Cu1 Ga1 Zr1 (space group P-6m2) by HSE → calculated band gap 0.00 eV
Fe1 Hf3 Rh2 (space group P4/mmm) by GGA-PBEsol → elastic constant C13 186.3 GPa, elastic constant C33 229.1 GPa, elastic constant C44 61.53 GPa, largest spin moment on one atom 0.549 μB, Poisson's ratio (Hill average) 0.393, longitudinal speed of sound in a polycrystal 4.217 km/s
Ag1 Cd1 Cu1 Si1 Te4 (space group I-4) by SevenNet-l3i5 (machine-learned potential) → formation energy -0.20 eV/atom
LaFeF6 (space group Fm-3m), -1.6% biaxial strain in the (110) plane by r2SCAN+SOC → net magnetic moment 0.62 μB/atom
B7 N1 P6 (space group R3) by GFN1-xTB (tight binding) (remark: without LO-TO splitting) → highest zone-center phonon frequency 823 cm-1
trigonal Se, under uniaxial strain of +3% in the [0001] direction by r2SCAN+D3(BJ) (remark: doubtful) → lattice thermal conductivity across the c axis at 300 K 1.086 W/(m K); vs measured: unstrained Se (gray, P3121): thermal conductivity 1.31 W/(m K) (in the basal plane, 300 K)
Cu1 S3 Sn1 Y1 (space group Ama2) by SevenNet-l3i5 (machine-learned potential) → bulk modulus 40 GPa
N3 Sr3 Ta1 (space group Cmcm) by r²SCAN → static dielectric constant 17.2
MgCd4O5 (space group I4/m), +2% biaxial strain in the (100) plane, other dimensions held by r²SCAN (remark: without LO-TO splitting) → highest zone-center phonon frequency 426 cm-1
GeSi6C (space group R3m) by SevenNet-0 (machine-learned potential) → volume 18.2 Å³/atom
In1 Ir1 Mg1 Zr1 (space group F-43m), +1.5% (001) biaxial strain by PET-OMat-S (machine-learned potential) → energy relative to the unstrained cell 2.575 meV/atom, mean in-plane stress, positive in tension 1.586 GPa
Al1 Co3 Ga2 (space group P-3m1) by GGA-PBEsol → density of states within about 0.4 eV of the Fermi level 0.587 states/eV per atom, shear modulus (Hill average) 91.09 GPa, Young's modulus (Hill average) 237.2 GPa, highest zone-centre vibration of the computed cell 346.0 cm⁻¹, energy of mixing from CoAl and CoGa in the Pm-3m structure -2.820 meV/atom, Poisson's ratio (Hill average) 0.302
Pt5 W1 (space group P-62m), at a pressure of 4.5 GPa by HSE (remark: without LO-TO splitting) → highest zone-center phonon frequency 196 cm-1
Ni6 Ta1 V1 (space group Cmmm) by LDA → volume 11.1 Å³/atom
Ir1 Li1 S1 Se1 (space group R3m) by HSE → calculated smallest direct gap 1.943 eV
anti-CdI2-type Ti<sub>2</sub>O (space group P-3m1), under uniaxial strain of +1% in the [1-100] direction by SevenNet-l3i5 (machine-learned potential) → volume 12.4 Å³/atom